Calculations on GaTaO4 [Immm] with PBEsol yield a mean electronic relative permittivity of 5.361 and a long-wavelength refractive index (mean over directions) of 2.316.
With PBEsol, we obtain for BiLiO$_3$ [R3c, #161] (lattice parameters set to LiNbO$_3$ values) (remark: doubtful) a mean electronic relative permittivity of 6.345 and a long-wavelength refractive index (mean over directions) of 2.519.
With r2SCAN, we obtain for ZnSiO$_3$ [Ibam, #72] (+2% [001] uniaxial strain) a mean electronic relative permittivity of 2.589 and a long-wavelength refractive index (mean over directions) of 1.609. Measurements on unstrained ZnSiO3 (amorphous) find a refractive index of 1.65 (at 589 nm).
Calculations on higher manganese silicide Mn$_4$Si$_7$ (+0.8% [001] uniaxial strain) with r2SCAN (remark: doubtful) yield a mean electronic relative permittivity of 25.41 and a long-wavelength refractive index (mean over directions) of 5.041.